DFT results

We ran r2SCAN on Ag6 Ge1 O8 S1 in #141 (remark: without LO-TO splitting) and found that its highest Γ-point phonon frequency is 1079 cm⁻¹. We ran r2SCAN+rVV10 on ScOI (scandium oxyiodide) in #12 and found that its average on-site IFC (Sc) is 211 N/m, its average on-site IFC (O) is 205 N/m and its average on-site IFC (I) is 61 N/m. When hole transport in CaAl2O4 (calcium monoaluminate) in #11 is calculated with r2SCAN + spin-orbit coupling, the thermoelectric power (TEP) at 600 K with doping of 1e+18 per cubic centimetre is 669 uV/K, the thermoelectric power (TEP) at 600 K with doping of 1e+19 per cubic centimetre is 471 uV/K, the thermoelectric power (TEP) at 600 K with doping of 1e+20 per cubic centimetre is 275 uV/K and the thermoelectric power (TEP) at 600 K with doping of 1e+21 per cubic centimetre is 110 uV/K. We ran r2SCAN + spin-orbit coupling on hexagonal terbium(III) hydride (remark: The undoped crystal's own electrons and holes change the coefficient by 10 μV/K or more up to 10¹⁹ per cm³ at 300 K, up to 10¹⁹ at 600 K and up to 10²⁰ at 900 K, and the second set's often at heavier doping and lower temperature too. Those values hang on the gap, and on giving electrons and holes the same relaxation time. r2SCAN can close a real gap. In the DFT code and without spin-orbit coupling, HSE06 gives these bands a gap of 0.27 eV) and found that its intrinsic a-axis thermopower at 300 K is 4 uV/K, its intrinsic a-axis thermopower at 600 K is 5 uV/K, its intrinsic a-axis thermopower at 900 K is 5 uV/K, its thermopower S (undoped, c direction, 300 K) is 37 uV/K, its thermopower S (undoped, c direction, 600 K) is 37 uV/K and its thermopower S (undoped, c direction, 900 K) is 35 uV/K.